DFT results

r2SCAN+D4 gives monoclinic Li₄CdN₂ (C2/m) (+1.2% (0001) biaxial strain) (remark: doubtful) an extinction coefficient at 589 nm of 0.223.

PBEsol gives inverse perovskite Sc₃InN (remark: doubtful: two programs disagree under PBEsol) an extinction coefficient at 589 nm of 2.825.

PBEsol predicts that cubic Lu₃ScSb₄ (Pm3̄m) (+3% strain along [111], no Poisson relaxation) (remark: doubtful) has an extinction coefficient at 589 nm of 2.226.

r²SCAN gives SrCu2GeS4 (P3221) (remark: doubtful: two programs disagree under PBEsol) an extinction coefficient at 589 nm of 0.323.

r²SCAN predicts that pyrite-type platinum dioxide (remark: doubtful: two programs disagree under PBEsol) has an extinction coefficient at 589 nm of 0.731 and an extinction coefficient at 193 nm of 2.260.

M08-HX gives tetragonal In₄Al₂Sb₃As₃ (P4̄m2) (-2.4% (001) biaxial strain) (remark: doubtful) an extinction coefficient at 589 nm of 0.000.

PBEsol predicts that hexagonal Mo₄GeC₂P (P6̄m2) (remark: doubtful: two programs disagree under PBEsol) has an extinction coefficient at 589 nm of 3.787.

PBEsol predicts that Hf5TaSiC3 (P3m1) (remark: doubtful: two programs disagree under PBEsol) has an extinction coefficient at 589 nm of 3.258 and an extinction coefficient at 193 nm of 2.009.

PBEsol gives tetragonal TiW₂Mn (P4/nmm) (+2.4% (001) biaxial strain) (remark: doubtful: two programs disagree under PBEsol) an extinction coefficient at 589 nm of 3.926.

HSE06 predicts that rhombohedral HfTiFe₃Sb₂ (R3m) (remark: doubtful: two programs disagree under PBEsol) has an extinction coefficient at 589 nm of 0.653.

r²SCAN gives tetragonal SrRhHgGa₂ (P4/mmm) (remark: doubtful: two programs disagree under PBEsol) an extinction coefficient at 589 nm of 2.483.

DSH gives CO2 (P42/mnm) (at 2 GPa) an extinction coefficient at 589 nm of 0.000 and an extinction coefficient at 193 nm of 0.000.

PBEsol gives Hf6CrSn2 (P-62m) (+3.6% biaxial strain in the (10-10) plane) (remark: doubtful: two programs disagree under PBEsol) an extinction coefficient at 589 nm of 2.931.

HSE06 gives tetragonal Ag₃CuS₂ (I4₁/a) (+0.8% (001) biaxial strain) (remark: doubtful) an extinction coefficient at 589 nm of 0.086.

HSE06 predicts that orthorhombic AgSnTlS₃ (Cmcm) (+1.6% (001) biaxial strain) (remark: doubtful) has an extinction coefficient at 589 nm of 0.511.

r2SCAN+D3(BJ) gives hexagonal molybdenum disulfide (MoS₂) (P6̄m2) (remark: doubtful) an extinction coefficient at 589 nm of 0.637.